Calculated properties

When the reaction Si2H6(g) → SiH3* + SiH3* (dissociative adsorption) at the two atoms of the upper terrace's last dimer (bare Si and bare Si) on otherwise H-covered Si(001)-2×1 with rebonded SB steps (4.73 nm² cell) is calculated with r²SCAN+rVV10 (remark: this method missed its lab check on barriers), the activation barrier (from the adsorbed state) is 0.48 eV, the transition-state energy (relative to the separated reactants) is 0.14 eV, the reverse barrier is 2.67 eV and the overall barrier (largest rise from any state to a later one) is 0.48 eV.

We ran rev-vdW-DF2//r²SCAN+rVV10 on the reaction [C6H5N]H* + Ru(EtCp)2 → [C6H5N]Ru(EtCp)* + EtCpH (Ru(EtCp)2 = bis(ethylcyclopentadienyl)ruthenium) at a full inhibitor layer of aniline (bound by aniline + OH* → C6H6N* + H2O; 4.5 per nm²), less one molecule per cell, on amorphous Al2O3 with 7.2 OH per nm² (1.11 nm² cell) (remark: not checked against measurements; a higher saddle may lie on the way; crowded by its periodic images; one patch of a glass that a learned potential made; the slab has a lower form) and found that its activation barrier (from the adsorbed state) is 3.94 eV.

When the reaction O-HfCl3* + H2O → O-HfCl2(OH)* + HCl (co-reactant's ligand exchange; following O-H* + HfCl4 → O-HfCl3* + HCl; the grafted Hf is bonded to one O and one OH of the surface) on hydroxylated (101) surface of α-cristobalite SiO2, 4.9 OH nm⁻², all single silanols (slab model with a 1.63 nm² lateral cell) is calculated with ωB97M-V//r²SCAN+rVV10 (remark: r2SCAN+rVV10 missed its lab check on barriers), the activation barrier (from the adsorbed state) is 1.04 eV, the transition-state energy (relative to the separated reactants) is 0.02 eV, the reverse barrier (from the adsorbed products) is 0.02 eV and the overall barrier (largest rise from any state to a later one, desorption included) is 1.30 eV.

We ran HSE06-D3(BJ)//r²SCAN+rVV10 on the reaction PCl3 → PCl2* + Cl* (opening one of the surface's Si-Ge bonds) on Si0.5Ge0.5(100)-(2×1), with one Cl on each dimer atom (1.22 nm² cell) (remark: r2SCAN+rVV10 missed its lab check on barriers; one random arrangement of the alloy) and found that its activation barrier (from the adsorbed state) is 2.15 eV and its transition-state energy (relative to the separated reactants) is 1.76 eV.